Simulation summary

[r2SCAN+rVV10 shifted to the HSE06 gap] Tl2ZrBr4Cl2 (C2/m): onset of direct absorption at 1 per μm = 3.95 eV, calculated onset above band gap = 0.29 eV, onset of direct absorption at 10 per μm = 4.13 eV, direct absorption at 589 nm = 0.00 per μm, efficiency of an ideal solar cell 0.5 μm thick by direct absorption = 0.1 %
[r2SCAN shifted to the HSE06 gap] FeAl2S4 (I-4): onset of direct absorption at 1 per μm = 3.28 eV, calculated onset above band gap = 0.18 eV, onset of direct absorption at 10 per μm = 5.27 eV, direct absorption at 589 nm = 0.00 per μm, efficiency of an ideal solar cell 0.5 μm thick by direct absorption = 1.8 %
[r2SCAN shifted to the HSE06 gap] monoclinic CaAlH5 (#14): onset of direct absorption at 1 per μm = 4.40 eV, calculated onset above band gap = 0.77 eV, onset of direct absorption at 10 per μm = 4.90 eV, direct absorption at 589 nm = 0.00 per μm, efficiency of an ideal solar cell 0.5 μm thick by direct absorption = 0.0 %
[r2SCAN shifted to the HSE06 gap] NaTlPuF6 (P-31c): onset of direct absorption at 1 per μm = 5.12 eV, calculated onset above band gap = 1.33 eV, onset of direct absorption at 10 per μm = 7.36 eV, direct absorption at 589 nm = 0.00 per μm, efficiency of an ideal solar cell 0.5 μm thick by direct absorption = 0.1 %
[r2SCAN+rVV10 shifted to the HSE06 gap] C6H4Cl2 (P21/c): onset of direct absorption at 1 per μm = 5.04 eV, calculated onset above band gap = 0.13 eV, onset of direct absorption at 10 per μm = 5.07 eV, direct absorption at 589 nm = 0.00 per μm, efficiency of an ideal solar cell 0.5 μm thick by direct absorption = 0.0 %
[r2SCAN+U+rVV10 shifted to the HSE06 gap] K4MnBr6 (R-3c): onset of direct absorption at 1 per μm = 5.17 eV, calculated onset above band gap = 0.40 eV, onset of direct absorption at 10 per μm = 5.75 eV, direct absorption at 589 nm = 0.00 per μm, efficiency of an ideal solar cell 0.5 μm thick by direct absorption = 0.0 %
[r2SCAN+rVV10 shifted to the HSE06 gap] rhombohedral Cs4SrH6 (#167): onset of direct absorption at 1 per μm = 4.03 eV, calculated onset above band gap = 0.05 eV, onset of direct absorption at 10 per μm = 4.27 eV, direct absorption at 589 nm = 0.00 per μm, efficiency of an ideal solar cell 0.5 μm thick by direct absorption = 0.0 %
[r2SCAN+rVV10 shifted to the HSE06 gap] orthorhombic C4H4N2O2 (#61): onset of direct absorption at 1 per μm = 6.71 eV, calculated onset above band gap = 0.46 eV, onset of direct absorption at 10 per μm = 7.60 eV, direct absorption at 589 nm = 0.00 per μm, efficiency of an ideal solar cell 0.5 μm thick by direct absorption = 0.0 %
[r2SCAN shifted to the HSE06 gap] orthorhombic CuMo3O10·H2O (#62): onset of direct absorption at 1 per μm = 3.56 eV, calculated onset above band gap = 0.00 eV, onset of direct absorption at 10 per μm = 3.95 eV, direct absorption at 589 nm = 0.00 per μm, efficiency of an ideal solar cell 0.5 μm thick by direct absorption = 1.0 %
[r2SCAN shifted to the HSE06 gap] orthorhombic Ho2SiO4S (#57) (remark: 4f levels left out): onset of direct absorption at 1 per μm = 3.79 eV, calculated onset above band gap = 0.03 eV, onset of direct absorption at 10 per μm = 4.05 eV, direct absorption at 589 nm = 0.00 per μm, efficiency of an ideal solar cell 0.5 μm thick by direct absorption = 0.3 %
[r2SCAN shifted to the HSE06 gap] Fr2(HF2)F2 (P4/mmm): onset of direct absorption at 1 per μm = 4.64 eV, calculated onset above band gap = 0.34 eV, onset of direct absorption at 10 per μm = 4.67 eV, direct absorption at 589 nm = 0.00 per μm, efficiency of an ideal solar cell 0.5 μm thick by direct absorption = 0.0 %
[r2SCAN+U shifted to the HSE06 gap] ZnFeO(PO4) (Cc): onset of direct absorption at 1 per μm = 3.79 eV, calculated onset above band gap = 0.19 eV, onset of direct absorption at 10 per μm = 3.91 eV, direct absorption at 589 nm = 0.00 per μm, efficiency of an ideal solar cell 0.5 μm thick by direct absorption = 0.5 %
[r2SCAN+rVV10 shifted to the HSE06 gap] C13H18N4O3 (C2/c): onset of direct absorption at 1 per μm = 5.12 eV, calculated onset above band gap = 0.70 eV, onset of direct absorption at 10 per μm = 5.39 eV, direct absorption at 589 nm = 0.00 per μm, efficiency of an ideal solar cell 0.5 μm thick by direct absorption = 0.0 %
[r2SCAN shifted to the HSE06 gap] monoclinic BaNdInO4 (#14) (remark: 4f levels left out): onset of direct absorption at 1 per μm = 4.65 eV, calculated onset above band gap = 0.48 eV, onset of direct absorption at 10 per μm = 5.27 eV, direct absorption at 589 nm = 0.00 per μm, efficiency of an ideal solar cell 0.5 μm thick by direct absorption = 0.0 %
[r2SCAN shifted to the HSE06 gap] rhombohedral Sr3(AsO4)2 (#166): onset of direct absorption at 1 per μm = 6.50 eV, calculated onset above band gap = 0.35 eV, onset of direct absorption at 10 per μm = 7.01 eV, direct absorption at 589 nm = 0.00 per μm, efficiency of an ideal solar cell 0.5 μm thick by direct absorption = 0.0 %
[r2SCAN shifted to the HSE06 gap] tetragonal Rb2KAgF6 (#87): onset of direct absorption at 1 per μm = 3.08 eV, calculated onset above band gap = 0.01 eV, onset of direct absorption at 10 per μm = 3.13 eV, direct absorption at 589 nm = 0.00 per μm, efficiency of an ideal solar cell 0.5 μm thick by direct absorption = 1.2 %
[r2SCAN shifted to the HSE06 gap + SOC] Li2UMo2O10 (P-1): onset of direct absorption at 1 per μm = 4.75 eV, calculated onset above band gap = 0.44 eV, onset of direct absorption at 10 per μm = 4.99 eV, direct absorption at 589 nm = 0.00 per μm, efficiency of an ideal solar cell 0.5 μm thick by direct absorption = 0.0 %
[r2SCAN shifted to the HSE06 gap] trigonal Rb2LiMnH6 (#164): onset of direct absorption at 1 per μm = 2.96 eV, calculated onset above band gap = 0.11 eV, onset of direct absorption at 10 per μm = 5.93 eV, direct absorption at 589 nm = 0.00 per μm, efficiency of an ideal solar cell 0.5 μm thick by direct absorption = 2.8 %
[r2SCAN shifted to the HSE06 gap] Ag2Te4O11 (P-1): onset of direct absorption at 1 per μm = 2.96 eV, calculated onset above band gap = 0.16 eV, onset of direct absorption at 10 per μm = 3.22 eV, direct absorption at 589 nm = 0.00 per μm, efficiency of an ideal solar cell 0.5 μm thick by direct absorption = 4.7 %
[r2SCAN shifted to the HSE06 gap] tetragonal EuGdV2O8 (#119): onset of direct absorption at 1 per μm = 3.46 eV, calculated onset above band gap = 0.00 eV, onset of direct absorption at 10 per μm = 6.68 eV, direct absorption at 589 nm = 0.00 per μm, efficiency of an ideal solar cell 0.5 μm thick by direct absorption = 1.4 %
[r2SCAN shifted to the HSE06 gap] rhombohedral BaZn2(PO4)2 (#148): onset of direct absorption at 1 per μm = 7.22 eV, calculated onset above band gap = 1.09 eV, onset of direct absorption at 10 per μm = 7.84 eV, direct absorption at 589 nm = 0.00 per μm, efficiency of an ideal solar cell 0.5 μm thick by direct absorption = 0.0 %
[r2SCAN shifted to the HSE06 gap] orthorhombic Rb2ZnSi2O6 (#20): onset of direct absorption at 1 per μm = 6.01 eV, calculated onset above band gap = 0.12 eV, onset of direct absorption at 10 per μm = 7.41 eV, direct absorption at 589 nm = 0.00 per μm, efficiency of an ideal solar cell 0.5 μm thick by direct absorption = 0.0 %
[r2SCAN+rVV10 shifted to the HSE06 gap] monoclinic MoOF4 (#14): onset of direct absorption at 1 per μm = 5.59 eV, calculated onset above band gap = 0.02 eV, onset of direct absorption at 10 per μm = 6.39 eV, direct absorption at 589 nm = 0.00 per μm, efficiency of an ideal solar cell 0.5 μm thick by direct absorption = 0.0 %
[r2SCAN shifted to the HSE06 gap] tetragonal CsTaN2 (#122): onset of direct absorption at 1 per μm = 3.26 eV, calculated onset above band gap = 0.07 eV, onset of direct absorption at 10 per μm = 3.51 eV, direct absorption at 589 nm = 0.00 per μm, efficiency of an ideal solar cell 0.5 μm thick by direct absorption = 2.4 %
[r2SCAN shifted to the HSE06 gap + SOC] FrRb4I5 (R-3m): onset of direct absorption at 1 per μm = 4.50 eV, calculated onset above band gap = 0.03 eV, onset of direct absorption at 10 per μm = 5.31 eV, direct absorption at 589 nm = 0.00 per μm, efficiency of an ideal solar cell 0.5 μm thick by direct absorption = 0.0 %
[r2SCAN shifted to the HSE06 gap + SOC] Ba2IF3 (P-3m1): onset of direct absorption at 1 per μm = 5.60 eV, calculated onset above band gap = 0.04 eV, onset of direct absorption at 10 per μm = 6.24 eV, direct absorption at 589 nm = 0.00 per μm, efficiency of an ideal solar cell 0.5 μm thick by direct absorption = 0.0 %
[r2SCAN+U shifted to the HSE06 gap] monoclinic Ba2VF8 (#12): onset of direct absorption at 1 per μm = 5.56 eV, calculated onset above band gap = 2.30 eV, onset of direct absorption at 10 per μm = 6.23 eV, direct absorption at 589 nm = 0.00 per μm, efficiency of an ideal solar cell 0.5 μm thick by direct absorption = 0.1 %
[r2SCAN shifted to the HSE06 gap] Na3H2Cl (P-3m1): onset of direct absorption at 1 per μm = 5.25 eV, calculated onset above band gap = 0.20 eV, onset of direct absorption at 10 per μm = 5.54 eV, direct absorption at 589 nm = 0.00 per μm, efficiency of an ideal solar cell 0.5 μm thick by direct absorption = 0.0 %
[r2SCAN shifted to the HSE06 gap] Rb2B4O7 (P-1): onset of direct absorption at 1 per μm = 7.18 eV, calculated onset above band gap = 0.80 eV, onset of direct absorption at 10 per μm = 8.36 eV, direct absorption at 589 nm = 0.00 per μm, efficiency of an ideal solar cell 0.5 μm thick by direct absorption = 0.0 %
[r2SCAN+U+rVV10 shifted to the HSE06 gap] triclinic C9H10CoO9 (#2): onset of direct absorption at 1 per μm = 4.16 eV, calculated onset above band gap = 0.48 eV, onset of direct absorption at 10 per μm = 4.68 eV, direct absorption at 589 nm = 0.00 per μm, efficiency of an ideal solar cell 0.5 μm thick by direct absorption = 0.1 %
[r2SCAN shifted to the HSE06 gap + SOC] triclinic LaBi7Ti6O24 (#1): onset of direct absorption at 1 per μm = 4.13 eV, calculated onset above band gap = 0.45 eV, onset of direct absorption at 10 per μm = 4.42 eV, direct absorption at 589 nm = 0.00 per μm, efficiency of an ideal solar cell 0.5 μm thick by direct absorption = 0.0 %
[r2SCAN shifted to the HSE06 gap] monoclinic RbTl2SbO4 (#8): onset of direct absorption at 1 per μm = 3.59 eV, calculated onset above band gap = 0.27 eV, onset of direct absorption at 10 per μm = 3.79 eV, direct absorption at 589 nm = 0.00 per μm, efficiency of an ideal solar cell 0.5 μm thick by direct absorption = 1.2 %